Simulation summary

CCHCHCO(ads) → CHCHC(ads) + CO(ads) on Ru(0001)
functional: rev-vdW-DF2
remark: the saddle is mainly another motion than the bond's breaking
C–C distance at the transition state (breaking bond): 1.52 Å
absolute value of the transition-state imaginary frequency, frozen slab: 44 1/cm
net adsorbate charge at the transition state from Bader analysis: -0.82 e
ZPE(TS) − ZPE(reactant state): -0.03 eV